{"formula": "F-covered SiO2(0001) (α-quartz, 9.7 F/nm²)", "case": "etch step (*O)2SiF2 + HF(g) + H2O(g) → (*O)SiF3 + *OH + H2O(g) (HF breaking the Si-O back bond, with H2O as the proton's relay), 1.44 nm² surface cell", "xc": "HSE06-D3(BJ)//r2SCAN+rVV10", "remark": "not checked against measurements; a better way to the gas may need less; a state may be no true minimum", "desorption energy E_des of the volatile product [eV]": 0.57}
{"formula": "AlOF (amorphous)", "case": "ligand transfer F* + SiBr4 → Br* + SiFBr3, which hands Br to a top Al atom (originally bonded to 4 F and 2 O), 1.39 nm² surface cell", "xc": "r2SCAN+rVV10", "remark": "not checked against measurements; includes a rearrangement after desorption; one site of one small amorphous model; the starting site has a lower form", "desorption energy of the product molecule [eV]": -0.13}
{"formula": "amorphous Si2N2O with NH2, OH and NH surface densities of 1.7, 3.4 and 3.4 nm⁻², respectively", "case": "etch step (*O)SiF3 + HCl(g) → *OH + SiClF3(g) (HCl breaking the last Si-O back bond; once the site has reacted with 2 HF; the site also has a dative bond to *NH2), at the Si whose 1.77 Å bond ruptures, initially bound to F at 1.64, 1.64 and 1.67 Å, N at 1.75 Å and O at 1.77 Å, lateral cell area 1.18 nm²", "xc": "rev-vdW-DF2//r2SCAN+rVV10", "remark": "not checked against measurements; includes a rearrangement after desorption; its edge-sharing tetrahedra may be unusually reactive; one patch of a glass that a learned potential made; one site of one small amorphous model; the by-product is still bonded; the reference surface relaxed to a lower form; the surface is metastable, as it has a lower form", "desorption energy E_des of the volatile product [eV]": -0.19}
{"formula": "MgCl2(10-14)", "case": "ligand transfer Cl* + SiI(CH3)3 → I* + SiCl(CH3)3, which hands I to a top Mg atom (originally bonded to 5 Cl), 1.56 nm² surface cell", "xc": "rev-vdW-DF2//r2SCAN+rVV10", "remark": "not checked against measurements; includes a rearrangement after desorption", "desorption energy of the product molecule [eV]": -0.02}
{"formula": "amorphous Si3N4 with 4.3 NH2 and 4.3 NH per nm²", "case": "etch step (*N)Si(OH)3 + H2O(g) → *NH + Si(OH)4(g) (H2O breaking the last Si-N back bond, with a neighbouring group of the surface as the proton's relay; once the site has reacted with 2 H2O), at the Si that starts bonded to O at 1.63, O at 1.64, O at 1.64 and N at 1.71 Å, whose 1.71 Å bond breaks, 1.16 nm² cell", "xc": "rev-vdW-DF2//r2SCAN+rVV10", "remark": "not checked against measurements; a better way to the gas may need less; its edge-sharing tetrahedra may be unusually reactive; one patch of a glass that a learned potential made; one site of one small amorphous model; the surface is metastable, as it has a lower form", "desorption energy E_des of the volatile product [eV]": 1.12}
{"formula": "fluorinated monoclinic HfO2(-111) surface at a F coverage of 18.3 nm⁻²", "case": "etch step *HfF4 + *O + HF(g) + HF(g) → *HfF4-F + *O-H + HF(g) (HF splitting its H-F bond over HfF4 and O, with a second HF as the proton's relay), initial bond lengths at one Hf site: Hf–O 1.96, 1.98, 2.22 Å, Hf–F 2.01, 2.05, 2.14, 2.34 Å, cell area 1.31 nm²", "xc": "ωB97M-V//r2SCAN+rVV10", "remark": "not checked against measurements; a better way to the gas may need less; the product is barely a minimum; the surface is metastable, as it has a lower form", "desorption energy of the product molecule [eV]": 0.47}
{"formula": "4H-SiC(0001), with one H on each top Si atom", "case": "etch step (*C)2SiF2 + HF(g) + H2O(g) → (*C)SiF3 + *CH + H2O(g) (HF breaking the Si-C back bond, with H2O as the proton's relay; once the site has reacted with 1 HF), 0.98 nm² cell", "xc": "rev-vdW-DF2//r2SCAN+rVV10", "remark": "not checked against measurements; a better way to the gas may need less; on the hexagonally stacked one of this polytype's two terraces; other bonds change too", "desorption energy E_des of the volatile product [eV]": 0.13}
{"formula": "hydroxylated α-Al2O3(0001), with 15.3 bridging OH per nm²", "case": "reaction O-H* + Sb(NMe2)3 → O-Sb(NMe2)2* + HNMe2 (first ligand exchange), 1.37 nm² cell", "xc": "ωB97M-V//r2SCAN+rVV10", "remark": "not checked against measurements; includes a rearrangement after desorption", "desorption energy E_des (gaseous product) [eV]": -0.48}
{"formula": "pristine In0.5Ga0.5As(110)", "case": "etch step *AsH2 + *AsH → *As + AsH3(g) (AsH3 forming from AsH2 and a neighbouring AsH; once the site has reacted with 3 HCl), 1.46 nm² surface cell", "xc": "HSE06-D3(BJ)//r2SCAN+rVV10", "remark": "not checked against measurements; includes a rearrangement after desorption; other bonds change too; the alloy is an ordered stand-in; the product's form varies between like surfaces", "desorption energy E_des of the volatile product [eV]": 0.00}
{"formula": "(111)-oriented silicon in which every top surface atom carries one H atom", "case": "etch step (*Si)3SiH + Br(g) → (*Si)3Si• + HBr(g) (Br• taking H), 1.15 nm² surface cell", "xc": "r2SCAN+rVV10", "remark": "not checked against measurements; the product is barely a minimum", "desorption energy E_des of the volatile product [eV]": 0.30}
{"formula": "Ge(100)-(2×1), with one SH and one H on each dimer, and every SH on the same side of the row", "case": "etch step (*Ge)2(*GeH)Ge(SH) + HF(g) + H2O(g) → (*Ge)(*GeH)GeF(SH) + *GeH + H2O(g) (HF breaking the Ge-Ge back bond, with H2O as the proton's relay), at a site where one Ge atom starts bonded to S at 2.26, Ge at 2.45, Ge at 2.46, Ge at 2.50 Å, 1.28 nm² cell", "xc": "r2SCAN+rVV10", "remark": "not checked against measurements; a better way to the gas may need less", "desorption energy of the product molecule [eV]": 0.51}
{"formula": "fluorinated wurtzite ZnO(10-10) with 11.9 F/nm²", "case": "ligand transfer F* + MoO2Cl2 → Cl* + MoO2FCl, which hands Cl to a top Zn atom (originally bonded to 4 F and 1 O), 1.34 nm² surface cell", "xc": "r2SCAN+rVV10", "remark": "not checked against measurements; includes a rearrangement after desorption; other bonds change too; the surface is metastable, as it has a lower form", "desorption energy of the product molecule [eV]": 0.07}
{"formula": "otherwise clean InN(10-10) surface", "case": "reaction NH3(g) + C2H5* → NH2* + C2H6(g) (exchange with a surface group; the molecule's H atom bonds to the surface group's C atom, and the rest of the molecule stays on the surface) at a surface In atom, neighbouring N atom carrying H, lateral cell area 1.61 nm²", "xc": "HSE06-D3(BJ)//r2SCAN+rVV10", "remark": "not checked against measurements; includes a rearrangement after desorption", "desorption energy E_des (gaseous product) [eV]": -0.18}
{"formula": "clean RuO2(110) surface", "case": "etch step *Ru + *OH + HBr(g) → *Ru-Br + H2O(g) (HBr turning OH into H2O; once the site has reacted with 1 HBr), 1.18 nm² surface cell", "xc": "r2SCAN+rVV10", "remark": "not checked against measurements; a better way to the gas may need less; r2SCAN+rVV10's magnetism here may be an artefact", "desorption energy of the product molecule [eV]": 2.42}
{"formula": "hydroxylated (010) surface of β-Ga2O3 with terminal and bridging OH densities of 5.8 and 5.8 nm⁻², respectively", "case": "reaction O-SnMe(NMe2)2* + H2O → O-SnMe(NMe2)(OH)* + HNMe2 (co-reactant's ligand exchange; following O-H* + SnMe(NMe2)3 → O-SnMe(NMe2)2* + HNMe2; the grafted Sn is bonded to one O and one OH of the surface), 1.37 nm² surface cell", "xc": "rev-vdW-DF2//r2SCAN+rVV10", "remark": "not checked against measurements; includes a rearrangement after desorption", "desorption energy E_des (gaseous product) [eV]": -0.24}
{"formula": "zinc-blende ZnS(110), with one H2S for each top Zn, a third of them split into SH and H", "case": "etch step *Zn + *SH + HI(g) → *Zn-I + H2S(g) (HI turning SH into H2S), 1.22 nm² cell", "xc": "HSE06-D3(BJ)//r2SCAN+rVV10", "remark": "not checked against measurements; includes a rearrangement after desorption", "desorption energy of the product molecule [eV]": -0.46}